[BEEF-vdW] Ca3PbPd6Sn2 (space group C2/m) (remark: doubtful: it includes the strain energy of another functional's geometry): ΔH_mix relative to CaPd2Sn (R-3m) and CaPd2Pb (R-3m) = 11.20 meV/atom